{"formula": "NdCoAl₄", "sg": "No. 51", "xc": "r²SCAN", "heat of formation [eV atom⁻¹]": -0.51}
{"formula": "C₇H₆N₂O₃", "sg": "No. 14", "xc": "r²SCAN+rVV10", "heat of formation [eV atom⁻¹]": -0.08}
{"formula": "LiNO3·3H2O", "sg": "Cmcm", "experimental value": "formation enthalpy = -1375 kJ/mol for LiNO3(H2O)3 (298 K)", "xc": "r²SCAN+rVV10", "heat of formation [eV atom⁻¹]": -1.07}
{"formula": "Mn2InO4", "sg": "I41/amd", "xc": "r²SCAN+U", "heat of formation [eV atom⁻¹]": -1.93}
{"formula": "Ba₂Au₃Zn", "sg": "No. 69", "xc": "r²SCAN", "heat of formation [eV atom⁻¹]": -0.71}
{"formula": "FeTa₃(PO₄)₆", "sg": "No. 146", "xc": "r²SCAN+U", "heat of formation [eV atom⁻¹]": -2.71}
{"formula": "C₁₂H₁₅Cl₃", "sg": "No. 2", "xc": "r²SCAN+rVV10", "heat of formation [eV atom⁻¹]": -0.16}
{"formula": "Co3Bi2Se2", "sg": "C2/m", "xc": "r²SCAN+rVV10", "heat of formation [eV atom⁻¹]": -0.07}